Simulation summary

WC-type MoP(0001)/scheelite-type SrZnF4(101) by r2SCAN+rVV10 (remark: this method failed a lab check: work of separation) => work of separation per unit area 1.72 J m-2
Au contact to InGaP2(001) by DFT (r2SCAN) => specific interface energy γi 0.38 J m-2
4H-SiC/a-Ga0.6Ge0.4O1.7 interface by dielectric-dependent PBE0 (remark: a learned potential made the glass) => theoretical band-gap energy of the gate insulator 5.678 eV
2D heterostructure ZrNCl/In2Se3-oct by r2SCAN+rVV10 => Eb 11.86 meV/Å², interfacial distance 3.464 Å, interface dipole -0.072 eV
fcc Co(100)/tetragonal ZrH2(101) by r2SCAN+rVV10 => work of separation per unit area 2.94 J m-2, minimum interfacial distance 1.76 Å, ΔΦ (Co relative to ZrH2) 0.71 eV
Ir(111) on Pt2Si(100) (ThH2 structure) by r2SCAN+rVV10 => interface separation energy 3.91 J m-2, effective work of adhesion min(W_sep, 2γ_metal) 3.91 J m-2, Young–Dupré contact angle 70 degrees, film–substrate separation 2.12 Å
hexagonal AlB2(0001)/α2-Ti3Al(0001) by r2SCAN+rVV10 => work of separation per unit area 6.44 J m-2, minimum interfacial distance 2.35 Å, ΔΦ (AlB2 relative to Ti3Al) 1.58 eV
α-W(110)/monoclinic Ba3As14(011) by r2SCAN+rVV10 => minimum interfacial distance 2.47 Å, interface dipole 0.41 eV
Rh2Sn contact to GaN(000-1) by DFT (r2SCAN) => specific interface energy γi 1.78 J m-2
α-BaCu2S2(001) covered by cubic BeSe(110) by r2SCAN+rVV10 with HSE06 band edges => VBO (BeSe − BaCu2S2) -0.82 eV, CBO (BeSe − BaCu2S2) 0.48 eV
crystalline Nb3MoN4/a-HfO2, interfacial oxygen 7 nm⁻² by DFT (r2SCAN) (remark: a learned potential made the glass; this method failed its lab check) => eWF 5.348 eV
2D heterostructure HfSSe/MoTe2 by r2SCAN+rVV10 with HSE06 band edges (remark: this method failed a lab check: barrier for holes) => VBO (MoTe2 − HfSSe) 1.028 eV